wurtz-stannite Ag₂CdGeS₄(120) surface | r²SCAN (remark: perhaps lowered by a distortion) | surface energy 0.25 J/m²
HgZn₂O₃ (P6̄2m) | r2SCAN+rVV10 | E_f -1.00 eV per atom
cupric molybdate (Pnma) | r2SCAN+U+rVV10 | E_f -1.53 eV per atom; vs experimental value: CuMoO4 (P-1): formation enthalpy = -225 kcal/mol (298 K)
Co₂FeRuS₅ (I4̄) | r2SCAN+rVV10 | highest magnetic moment on any atom 3.15 μB | saturation magnetisation μ_0M_s 0.00 T | magnitude of the spin polarization at the Fermi level 69 % | energy by which FM order is favored over the best competing order -95 meV per magnetic atom
ScSn₃Bi₅ (P3m1) | r2SCAN+rVV10 | average volume per atom 33.6 Å³/atom
SrAcFe3O7 (P21) | r²SCAN | net magnetic moment μ 0.00 μB/atom
YCuO₃ (Pnma) | r2SCAN+U | K0 141 GPa
Ti₂Ni₃Bi₃ (C2/m) | r2SCAN+rVV10 (remark: the magnetic order is undecided) | highest magnetic moment on any atom 0.30 μB | saturation magnetisation μ_0M_s 0.01 T | magnitude of the spin polarization at the Fermi level 25 % | energy by which FM order is favored over the best competing order 0.0 meV per magnetic atom